| Formula | Method | Remark | Result |
|---|---|---|---|
| Ti(0001) [P63/mmc]/ZrMo2O8(20-1) [C2/c] interface | r2SCAN+rVV10 | this method failed a lab check: work of separation | W_sep 5.13 J/m2 |
| Li2O(111) [Fm-3m]/B6O(0001) [R-3m] interface | r2SCAN+rVV10 | - | W_sep 0.489 J/m2; shortest interatomic distance across the interface 2.39 Å; interface dipole -1.62 eV |